First-principles data

CoSn (No. 63) by HSE06 -> volume 16.4 Å3/atom
AgAlSeTe (No. 24) by r²SCAN -> a-axis length 6.112 angstrom, lattice parameter b 6.310 angstrom, cell length c 11.45 angstrom, theoretical density 5.136 g/cm3, average nearest-neighbor distance 2.539 angstrom